Simulation summary

1. clean TiN(100) vs. a-Al2O3 with 7.2 OH/nm², initial uptake of bis(ethylbenzene)molybdenum after the inhibitor (dimethylamino)trimethylsilane (100 Pa; a full layer wherever it stays), precursor supplied at 10 Pa: transition-state theory on optB88-vdW//r²SCAN+rVV10 (no better than guessing on published processes) (remark: r2SCAN+rVV10 missed its lab check on sticking probabilities; first steps on ideal surfaces, not a film's selectivity; one patch of a glass that a learned potential made; the limits are for a further step that takes 1 s or no time; the slab has a lower form; this approach missed its lab check on selectivity) lower end of the estimated range of log10 of the TiN(100) versus Al2O3 uptake-rate ratio at 150 °C 39.3, upper bound of the log10 uptake-rate ratio of TiN(100) to Al2O3 at 150 °C 45.5